Calculated properties

layered hexagonal (held flat) ZnO with Na on 25% of the cation sites and Al on 25% of the cation sites, stress-free, one quasi-random Zn24Na12Al12O48 cell by r2SCAN meta-GGA (remark: not checked against measurements) → energy relative to the wurtzite phase 55.1 meV per formula unit
zinc blende AlN co-doped with 12.5% In and 12.5% La on the cation sites, σ = 0, single SQS configuration, Al$_{36}$In$_6$La$_6$N$_{48}$ by r2SCAN+rVV10 (remark: not checked against measurements) → energy relative to the wurtzite phase 49.4 meV per formula unit
layered hexagonal (held flat) Al0.75Sc0.25N with C on 4.17% of the anion sites and O on 4.17% of the anion sites, σ = 0, single SQS configuration, Al$_{36}$Sc$_{12}$C$_2$N$_{44}$O$_2$ by DFT-LDA (remark: not checked against measurements) → energy relative to the wurtzite phase 71.4 meV per formula unit
zinc blende AlN co-doped with 25% Mg and 25% Zr on the cation sites, σ = 0, single SQS configuration, Al$_{24}$Mg$_{12}$Zr$_{12}$N$_{48}$ by DFT-LDA (remark: not checked against measurements) → energy relative to the wurtzite phase 39.2 meV per formula unit
zincblende GaN with 4.17% Fe cation substitution, σ = 0, single SQS configuration, Ga$_{46}$Fe$_2$N$_{48}$ by GGA-PBEsol (remark: not checked against measurements) → energy relative to the wurtzite phase 10.8 meV per formula unit
layered hexagonal (held flat) AlN with Ca on 16.7% of the cation sites and Sn on 16.7% of the cation sites, stress-free, one quasi-random Al32Ca8Sn8N48 cell by DFT-LDA (remark: not checked against measurements) → energy relative to the wurtzite phase 204.0 meV per formula unit
layered hexagonal AlN alloyed with Sr and Zr (12.5% and 12.5% of the cation sublattice, respectively), flat layers imposed, σ = 0, single SQS configuration, Al$_{36}$Sr$_6$Zr$_6$N$_{48}$ by r2SCAN+rVV10 (remark: not checked against measurements) → energy relative to the wurtzite phase 208.1 meV per formula unit
rock salt-type AlN:Mg,Sn (8.33% Mg, 8.33% Sn, relative to all cations), σ = 0, single SQS configuration, Al$_{40}$Mg$_4$Sn$_4$N$_{48}$ by HSE06 on r2SCAN+rVV10 geometries (remark: the same calculation in r2SCAN+rVV10 missed its lab check) → energy relative to the wurtzite phase 302.8 meV per formula unit
zinc blende GaN co-doped with 12.5% Sr and 12.5% Zr on the cation sites, σ = 0, single SQS configuration, Ga$_{36}$Sr$_6$Zr$_6$N$_{48}$ by r2SCAN meta-GGA (remark: not checked against measurements; sensitive to the k-mesh or electronic state) → energy relative to the wurtzite phase 43.2 meV per formula unit
AlN:Si,C (rock salt, Si cation fraction 2.08%, C anion fraction 2.08%), σ = 0, single SQS configuration, Al$_{47}$SiCN$_{47}$ by r2SCAN meta-GGA (remark: the same calculation in r2SCAN+rVV10 missed its lab check) → energy relative to the wurtzite phase 369.6 meV per formula unit
layered hexagonal ZnO alloyed with Na and Ga (8.33% and 8.33% of the cation sublattice, respectively), flat layers imposed, σ = 0, single SQS configuration, Zn$_{40}$Na$_4$Ga$_4$O$_{48}$ by r2SCAN+rVV10 (remark: not checked against measurements) → energy relative to the wurtzite phase 66.7 meV per formula unit
zinc blende ZnO co-doped with 4.17% Na and 4.17% Al on the cation sites, σ = 0, single SQS configuration, Zn$_{44}$Na$_2$Al$_2$O$_{48}$ by r2SCAN+rVV10 (remark: not checked against measurements) → energy relative to the wurtzite phase 27.2 meV per formula unit